Task: estimate the r2SCAN result for tetragonal Sr2Ag3AuSn4 (P-4m2).
Answer: mean Bader basin volume (Sr) 20.9 Å³, mean Bader basin volume (Ag) 24.8 Å³, mean Bader basin volume (Au) 27.6 Å³ and mean Bader basin volume (Sn) 27.6 Å³